## WTa in Fd-3m
r²SCAN results
computed E<sub>gap</sub>: 0.00 eV